Calculations on Al substituting for Mo at the coincidence interface of tetragonal MoSi2(110) with Ti(0001) (one solute atom per 0.71 nm², matched at 4:9 surface cells, rotated by 0.1°, Ti strained by 2.8% and 2.5%) with RPBE (remark: the same calculation in r2SCAN missed its lab check; an idealized interface, with no sites tried inside the Ti; the conductor would break within itself first) yield a Rice-Wang change in the work of separation per solute atom (negative if embrittling) (solute on the Ti fracture surface) of 0.51 eV.

Calculations on an Al atom (bonded to C and Cl, and to 3 Co of the surface) of intact adsorbed AlMe2Cl on bare Co(0001) (coverage 1.19 per nm²) with RPBE ΔSCF on r2SCAN+rVV10 geometries (remark: not checked against measurements; partly dissociated, with a bond stretched by over 18%; at best metastable, as a reacted form is lower) yield a core-level Al 2p3/2 binding-energy shift (relative to Al bonded to 2 C and Cl in gaseous AlMe2Cl, after adding the adsorbate-free surface's work function) of -2.41 eV.

With PBE0-D3(BJ)/SMD//B3LYP-D4, we obtain for aqueous Si–N cleavage of the Si(NH2)(OH)2-NHSiH3 cluster model of SiN_x with water as the reactant and NH3 as the promoter (1 M etchant, 3 more waters treated explicitly, associative channel) (remark: this method missed its lab check) a Gibbs energy of the reactant complex relative to the separated reactants (25 °C) of 16.0 kJ/mol, a Gibbs energy of the first transition state relative to the separated reactants (Si-O forms and H transfer, 25 °C) of 49.7 kJ/mol, a Gibbs energy of the first intermediate relative to the separated reactants (adduct, 25 °C) of 21.1 kJ/mol, a Gibbs energy of the second intermediate relative to the separated reactants (adduct, 25 °C) of 0.1 kJ/mol, a Gibbs energy of the third transition state relative to the separated reactants (H transfer, 25 °C) of 34.7 kJ/mol and a Gibbs energy of the third intermediate relative to the separated reactants (adduct, 25 °C) of 30.7 kJ/mol.

Calculations on a regular Si-O bond near the interface of orthorhombic Hf0.5Zr0.5O2(100) on amorphous SiO2 (0.6 Å into the amorphous SiO2 from interface 1, total charge 0, reaction: Si-O + HCl → Si-Cl + H-O) with RPBE + transition-state theory with a kT/h prefactor (remark: one path at one site in one model; not checked against measurements) yield a log10 of the zero-point-corrected forward rate per second (at 125 °C) of -25.3, a log10 of the zero-point-corrected forward rate per second (at 400 °C) of -9.5, a log10 of the zero-point-corrected reverse rate per second (at 125 °C) of -9.3 and a log10 of the zero-point-corrected reverse rate per second (at 400 °C) of 0.0.

With r2SCAN, we obtain for an O atom (bonded to 2 Ga and 1 Zn; 3.84 Å from the defect) at an O vacancy holding one H (charge +1; as H on metal; the missing O was bonded to 1 Ga and 3 Zn; nearest metals Zn at 2.0 Å, Zn at 2.0 Å, Ga at 2.1 Å, Zn at 2.1 Å and Ga at 3.2 Å) in amorphous Ga-Zn oxide (Ga:Zn = 1:1) (remark: such values missed their lab check; a learned potential made the glass) a quadrupole coupling C_Q of ¹⁷O of 4.79 MHz and a field-gradient asymmetry η of 0.75.

Calculations on a free-standing [110] NW (diameter 0.42 nm) of TaN (space group No. 225) (Ta2N2 per period, 4 atoms in total) with RPBE on rescaled r2SCAN geometries (remark: another spin state competes) yield a largest atomic magnetic moment of 0.33 μB, a lowest atomic magnetic moment (negative if opposed to the largest) of 0.01 μB and a net sum of the atomic magnetic moments (per 4-atom cell) of 0.68 μB.

With PBE0-D3(BJ)/SMD//B3LYP-D4, we obtain for the aqueous cleavage of the Ge-Si bond of GeH2-Si on an edge of a ten-atom cage cut from silicon and capped with H, as on a (100) face, with Si elsewhere (a cluster model of SiGe) by F⁻ (3 extra explicit H2O, [etchant] = 1 M, direct route, no adduct) (remark: this method missed its lab check; the change with temperature is unreliable; ωB97M-V's barriers for Ge and SiGe are far above those from measured etch rates) a log10 of the Eyring rate per bond in s⁻¹ (80 °C, 1 mol/L of etchant) of -12.5.

With HSE06, we obtain for Ti replacing Zr (TiZr) in monoclinic ZrO2 (space group No. 14) (charge -1, spin 1/2, about C1 symmetry, nucleus: O with 2 Zr at 2.01 to 2.12 Å and 1 Ti at 2.05 Å, 2.05 Å from the atom with the most spin) an isotropic ¹⁷O hyperfine coupling a of 4.42 MHz, an axial ¹⁷O hyperfine coupling b (A∥ = a + 2b) of -1.96 MHz, a quadrupole coupling eQVzz/h of ¹⁷O of 0.81 MHz, a field-gradient asymmetry η of 0.69, a net spin on the atom (in its Voronoi cell) of 0.016 electrons and a net s spin on the atom (in its PAW sphere) of -0.001 electrons.

With r2SCAN + Kubo-Greenwood on PBEsol geometries, we obtain for a-Ti72N18O10 (melt-quenched, static structure) (remark: this method missed its lab check on glasses; a learned potential made the glass) a residual resistivity of 215 μΩ cm.

Calculations on aqueous [Zr(C6H5O7)(OH)2(H2O)2]⁻ (capped octahedral, singlet, ligand bound by 1 alcohol O and 2 carboxyl O, protonated at carboxyl O; ligand, in any protonation state: citrate) with ωB97M-V/SMD//B3LYP-D4 with no outer waters yield a Wiberg bond order from Zr to the ligand's alcohol O of 0.62, a lowest Wiberg bond order from Zr to the ligand's carboxyl O of 0.37, a highest Wiberg bond order from Zr to the ligand's carboxyl O of 0.42, a lowest Wiberg bond order from Zr to hydroxide of 0.77, a highest Wiberg bond order from Zr to hydroxide of 0.79 and a lowest Wiberg bond order from Zr to water of 0.29.

With transition-state theory on RPBE with r2SCAN+rVV10's prefactor, we obtain for a single P adatom on clean ZrN(100) (remark: the same calculation in r2SCAN+rVV10 missed its lab check on barriers; the program warned about an electronic state) a rate per path of hopping in the easiest direction (25 °C) of 7.3e-08 s⁻¹, a rate per path of hopping in the easiest direction (100 °C) of 0.00077 s⁻¹, a rate per path of hopping in the easiest direction (250 °C) of 30 s⁻¹ and a rate per path of hopping in the easiest direction (400 °C) of 11000 s⁻¹.

With DD-RSH-CAM, we obtain for interstitial Ni (Ni_{i}) in 4H-SiC (space group No. 186) (remark: a lower state may be missing; this method missed its lab check on levels) an emission width at 300 K (hole capture at charge 0) of 0.48 eV.